Crystal	System	Method	Remark	Result
bare AlN(10-10)	F atom (bonded to Al of the surface) of reacted hexafluoroacetylacetone (enol) (split into C5H2F5O2 (on Al and N) and F (on Al)), coverage 1.08 per nm²	HSE06 ΔSCF on r2SCAN+rVV10 geometries	not checked against measurements; other products may be lower	core-level F 1s binding-energy shift (relative to F bonded to C in gaseous Hhfac, F-C 1.35 Å) -5.93 eV
hydroxylated monoclinic HfO2(-111), with 2.3 terminal OH, 2.3 bridging OH and 2.3 H2O per nm²	F atom (in C5HF6O2; bonded to C; one of 6 alike) of reacted hexafluoroacetylacetone (enol) (split into C5HF6O2 (on Hf) and H (on O)), coverage 0.76 per nm²	r2SCAN ΔSCF on r2SCAN+rVV10 geometries	not checked against measurements; other products may be lower	ΔE$_B$(F 1s) vs. F bonded to C in gas-phase Hhfac, mean of 6 alike atoms -1.15 eV; initial-state part of the F 1s shift (relative to F bonded to C in gaseous Hhfac, a mean over 6 such atoms) -0.36 eV; final-state (screening) part of the F 1s shift (relative to F bonded to C in gaseous Hhfac, a mean over 6 such atoms) -0.79 eV
bare rutile-phase SnO$_2$ (110) substrate	F atom (in C5HF6O2; bonded to C; one of 6 alike) of reacted hexafluoroacetylacetone (enol) (split into C5HF6O2 (on Sn) and H (on O)), θ = 0.78 nm⁻²	HSE06 ΔSCF on r2SCAN+rVV10 geometries	not checked against measurements; other products may be lower	ΔE$_B$(F 1s) vs. F bonded to C in gas-phase Hhfac, mean of 6 alike atoms -0.67 eV
bare β-Si3N4(0001)	F atom (in C5HF6O2; bonded to C; one of 6 alike) of reacted hexafluoroacetylacetone (enol) (split into C5HF6O2 (on N and Si) and H (on N)), coverage 0.67 per nm²	HSE06 ΔSCF on r2SCAN+rVV10 geometries	not checked against measurements; the surface is metastable, as it has a lower form; other products may be lower	ΔE$_B$(F 1s) vs. F bonded to C in gas-phase Hhfac, mean of 6 alike atoms -1.46 eV